Calculated properties

Crystal  Symmetry  Case  Method  Remark  Result
monoclinic Al6 Ti1 W1  C2/m  point defect Ga_Al (next to 8 Al, 2 Ti and 2 W), 1/18 substitution  r2SCAN  -  lattice parameter a 9.216 Å; cell parameter along the b axis 3.775 Å; cell length c 7.621 Å; doped-site bond distance d_avg, averaged over the 12 nearest neighbours 2.783 Å; ΔV_atom/V_atom -0.004 %
trigonal ordered Sc0.5Al0.5N  P3m1  point defect C_N (next to 3 Al and 1 Sc), 1/18 substitution  PBEsol  -  lattice parameter a 3.350 Å; cell length c 5.075 Å; doped-site bond distance d_avg, averaged over the 4 nearest neighbours 2.083 Å; ΔV_atom/V_atom 0.554 %
trigonal Mo1 Nb1 Se2 Te2  P3m1  vanadium incorporated on the Mo sublattice, 1/4 substitution  rev-vdW-DF2  -  lattice parameter a 3.499 Å; cell length c 13.39 Å; doped-site bond distance d_avg, averaged over the 6 nearest neighbours 2.609 Å; ΔV_atom/V_atom -0.170 %
tetragonal cesium silver antimony chloride  I4/mmm  -  PBEsol  -  lattice parameter a 7.470 Å; cell length c 10.57 Å
monoclinic C6 Hf2 Nb1 Ta3  P2/m  -  r2SCAN  -  lattice parameter a 5.536 Å; cell parameter along the b axis 3.198 Å; cell length c 7.821 Å
trigonal ordered BiTe0.5Se0.5  P3m1  point defect Cl_Se (site 1 of 3), 1/9 substitution  PBE+D3(BJ)  -  lattice parameter a 4.357 Å; cell length c 22.93 Å; doped-site bond distance d_avg, averaged over the 3 nearest neighbours 3.002 Å; ΔV_atom/V_atom 0.820 %
monoclinic Co2 Ni4 Pd1  C2/m  -  PBE  -  lattice parameter a 4.425 Å; cell parameter along the b axis 2.555 Å; cell length c 14.51 Å; density ρ 9.338 g/cm^3; mean distance to the closest neighbouring atom 2.481 Å; Pd–neighbour distance averaged over the 12 closest atoms 2.614 Å
Pd2Co3NiO6  C2/m  -  PBE  -  lattice parameter a 14.77 Å; cell parameter along the b axis 2.848 Å; cell length c 6.082 Å; density ρ 7.335 g/cm^3; mean distance to the closest neighbouring atom 1.902 Å; conventional-cell β 105.6 degrees
tetragonal ordered W0.25Mo0.75  P4/mmm  +1.5% biaxial strain in the (001) plane  PBEsol  -  lattice parameter a 3.181 Å; cell length c 6.216 Å
hexagonal Mo1 Ta1 Te4  P-6m2  point defect Cr_Mo, 1/4 substitution  rev-vdW-DF2  doubtful  lattice parameter a 3.603 Å; cell length c 13.81 Å; doped-site bond distance d_avg, averaged over the 6 nearest neighbours 2.673 Å; ΔV_atom/V_atom -0.763 %
rhombohedral C1 Hf1 N1 Nb1  R3m  -  PBE  -  lattice parameter a 3.194 Å; cell length c 15.74 Å
orthorhombic B3 C3 Li1  Amm2  point defect N_C (next to 2 B and 1 C), 1/12 substitution  PBEsol  -  lattice parameter a 3.504 Å; cell parameter along the b axis 7.940 Å; cell length c 4.727 Å; doped-site bond distance d_avg, averaged over the 3 nearest neighbours 1.476 Å; ΔV_atom/V_atom -0.736 %
monoclinic Bi1 Sb5 Se3 Te6  Cm  -  r2SCAN+rVV10  -  lattice parameter a 21.93 Å; cell parameter along the b axis 4.216 Å; cell length c 11.27 Å; density ρ 6.431 g/cm^3; mean distance to the closest neighbouring atom 2.985 Å; conventional-cell β 115.6 degrees
RuIr  Pmmn  -  PBE  -  lattice parameter a 2.740 Å; cell parameter along the b axis 4.348 Å; cell length c 4.747 Å; density ρ 17.22 g/cm^3; mean distance to the closest neighbouring atom 2.686 Å; minimum nearest-neighbour distance 2.685 Å
orthorhombic As4 Ge1 Rb2 Zn3  C222  -  PBEsol  -  lattice parameter a 5.763 Å; cell parameter along the b axis 14.57 Å; cell length c 5.756 Å
rhombohedral Al1 Ga1 O6 Sc2  R3  point defect Hf_Sc (site 1 of 2), 1/8 substitution  PBEsol  -  lattice parameter a 5.134 Å; cell length c 13.73 Å; doped-site bond distance d_avg, averaged over the 6 nearest neighbours 2.086 Å; ΔV_atom/V_atom 0.820 %
In2Al2P3Sb  Pm  -  PBEsol  -  lattice parameter a 5.847 Å; cell parameter along the b axis 4.129 Å; cell length c 8.229 Å
monoclinic titanium orthosilicate  P2  -  PBEsol  -  lattice parameter a 5.817 Å; cell parameter along the b axis 5.332 Å; cell length c 9.231 Å
In2Al4P3As3  Cm  Si substituting for P (next to 1 Al and 3 In), 11.1% Si  r2SCAN  -  lattice parameter a 13.41 Å; cell parameter along the b axis 4.025 Å; cell length c 11.54 Å; doped-site bond distance d_avg, averaged over the 4 nearest neighbours 2.509 Å; ΔV_atom/V_atom 0.548 %
orthorhombic ordered Hf0.25Ti1.75N  Amm2  -  r2SCAN  -  lattice parameter a 6.109 Å; cell parameter along the b axis 6.986 Å; cell length c 7.129 Å
FeCo5  P-6m2  Mn substituting for Fe, 11.1% Mn  PBEsol  doubtful  lattice parameter a 2.458 Å; cell length c 11.99 Å; doped-site bond distance d_avg, averaged over the 12 nearest neighbours 2.457 Å; ΔV_atom/V_atom -0.124 %
In3AlP4  I-42m  -  PBEsol  -  lattice parameter a 5.768 Å; cell length c 23.04 Å; density ρ 4.292 g/cm^3; mean distance to the closest neighbouring atom 2.438 Å; In–neighbour distance averaged over the 4 closest atoms 2.538 Å
rhombohedral B1 In1 Sc3  R-3m  point defect Ga_B, 1/7 substitution  r2SCAN  -  lattice parameter a 6.692 Å; cell length c 8.184 Å; doped-site bond distance d_avg, averaged over the 6 nearest neighbours 2.549 Å; ΔV_atom/V_atom 3.154 %
monoclinic Mo1 Se1 Te1  Pm  point defect Br_Se (site 1 of 4), 1/8 substitution  r2SCAN+D3(BJ)  -  lattice parameter a 6.132 Å; cell parameter along the b axis 3.389 Å; cell length c 13.65 Å; doped-site bond distance d_avg, averaged over the 3 nearest neighbours 2.724 Å; ΔV_atom/V_atom 1.250 %